| Crystal | System | Functional | Remark | Result |
|---|---|---|---|---|
| bare amorphous InGaZnO4 | F atom (in a molecule with no bond to the surface; bonded to Cl; 0.4 Å above the adsorbate-free surface's top heavy atom) of intact adsorbed ClF3, coverage 0.86 per nm² | r2SCAN on r2SCAN+rVV10 geometries | one small patch, and a learned potential made the glass; partly dissociated, with a bond stretched by over 18%; at best metastable, as a reacted form is lower; less sure, as electrons probably drifted into a level that the hole pulls down | net Bader charge of the core-ionized fluorine atom, core-hole charge included 0.08 e; Bader electrons gained by the adsorbate upon core-hole creation (overestimates the charge transfer) 0.40 |
| H/Ge(100)-(2×1) (1 H on each dimer atom) | ordered monolayer of the alkene C14H28 (Ge-H* + R-CH=CH2 → Ge-CH2CH2R*, R = dodecyl), 3.13 × 10¹⁴ molecules/cm², 1 per cell | rev-vdW-DF2 | - | tail gauche bond count 0 per cell; average number of bonds between adsorbate and surface, Nb 1 per molecule; adsorbate–substrate bond distance r(C–Ge) 2.01 Å |
| SiO2 (amorphous) | one NH3 molecule, passing through a ring of 9 Si and 9 O at one periodic cell's bottleneck, centred 2.48 Å from the nearest atom of the undisturbed structure, closest contact 2.27 Å between H of the gas and O of the glass | PBE0-D3(BJ) on r2SCAN+rVV10 geometries | not checked against measurements; a learned potential made the glass | ETS − E_gas for permeation (TS: highest point of the easiest path through the glass, gas: free-gas reference state) -0.01 eV; diffusion activation energy ED (maximum along the most favourable pathway through the glass, measured from the most stable site) 0.80 eV |
| amorphous HfO2 surface bearing 6.7 OH groups per nm² | reaction O-H* + HfCpCl3 → O-HfCl3* + CpH (HfCpCl3 = trichloro(cyclopentadienyl)hafnium) at a full inhibitor layer of (dimethylamino)trimethylsilane (bound by SiMe3(NMe2) + H* → SiC3H9* + C2H7N; 2.5 per nm²), 1.19 nm² supercell, gas pressure 10 Pa | transition-state theory on HSE06-D3(BJ)//r2SCAN+rVV10 | not checked against measurements; one patch of a glass that a learned potential made; with estimated vibrations | log10 of the forward rate constant from the adsorbed state (s⁻¹) at 250 °C -4.4 |
| a-InGaZnO (In:Ga:Zn = 1:1:2) | Zn atom (bonded to 4 O; 3.58 Å from the defect) at an O vacancy (charge +2; the missing O was bonded to 1 In, 1 Ga and 2 Zn; nearest metals Zn at 1.7 Å, In at 2.3 Å, Ga at 2.5 Å, Zn at 3.1 Å and Zn at 3.3 Å) | LAK on r2SCAN geometries | such values missed their lab check; a learned potential made the glass; includes a lasting rearrangement of the glass | QCC C_Q for Zn-67 24.7 MHz |
| bixbyite In2O3 | vacant indium site, charge +1, spin 1, on the In site with 6 O at a mean 2.19 Å, about C1 symmetry, nucleus: O with 1 O at 1.31 Å and 1 In at 2.47 Å, 3.66 Å from the atom with the most spin, mean of 2 alike | DD-PBE0 on HSE06 geometries | a lower, rearranged state exists; the state is in doubt; the sign means little, as η is near 1 | ¹⁷O quadrupole coupling constant -14.0 MHz |
| clean TiN(100) surface | surface Ti atom (bonded to 5 N, and to O of the adsorbate; 0.1 Å below the adsorbate-free surface's top heavy atom) beside intact adsorbed EtOH, adsorption density 0.86 nm⁻² | PBEsol ΔSCF on r2SCAN+rVV10 geometries | its lab check passed, but had no case like this | Ti 2p3/2 binding energy shift relative to the substrate peak 0.13 eV |
| the gas-phase reaction P(OEt)3 → PH(OEt)2 + MeCHO | - | CCSD(T)//PBE0-D3(BJ) | not checked against measurements | ΔH_rxn at 298 K 135.3 kJ/mol |
| amorphous In-Ga-O with In:Ga = 1:2 | H atom (neighbours In at 1.93 Å (which has 4 O), In at 2.03 Å (4 O); nearest O at 2.77 and 2.79 Å) at an O vacancy holding one H (charge 0; as H on metal; the missing O was bonded to 2 In and 1 Ga; nearest metals In at 1.8 Å, Ga at 1.9 Å, In at 2.4 Å, Ga at 3.2 Å and Ga at 3.3 Å) | r2SCAN | not checked against measurements; a learned potential made the glass; it may ionize in a larger cell; this form is never the stable one in HSE06 | Fermi contact term of the ¹H hyperfine interaction 176 MHz; principal value of A(¹H) with the smallest magnitude 167 MHz; A_mid(¹H) (hyperfine principal value of intermediate magnitude) 170 MHz; principal hyperfine parameter Aii of ¹H (largest in magnitude) 192 MHz |
| Si(001)-(2×1):Cl | reaction PH3(g) + Cl* → PH2* + HCl(g) (exchange with a surface group; the two bonds swap partners) at a surface Si atom, surface cell area 2.36 nm² | HSE06-D3(BJ)//r2SCAN+rVV10 | not checked against measurements; includes a rearrangement after desorption | energetic span δE, max(Ej − Ei) with state j after state i, desorption included 0.88 eV |
| CHC adsorbed on Ru(0001) precovered with 3.9 CN per nm² | 1.02 nm² cell | RPBE//rev-vdW-DF2 | the same calculation in rev-vdW-DF2 missed its lab check on clean surfaces | formation energy relative to CH4(g) and H2(g) 3.21 eV; shift in adsorption energy vs. the clean surface (positive if weaker) 0.63 eV |
| solid Mo2Cl10 | molecular crystal, space group P-1, 1 formula unit per primitive cell | r2SCAN-D4//rev-vdW-DF2 | the same calculation in rev-vdW-DF2 missed its lab check on differences between like compounds; melting and decomposition are ignored; the crystal has an imaginary mode; the crystal's vibrations may need more k-points; the crystal's electronic state is unsure | log₁₀(P_sat/Pa) at 25 °C 1.2; log₁₀(P_sat/Pa) at 75 °C 3.2; log₁₀(P_sat/Pa) at 125 °C 4.6; log₁₀(P_sat/Pa) at 175 °C 5.8; sublimation temperature T_sub at a vapour pressure of 1 mmHg 319 K |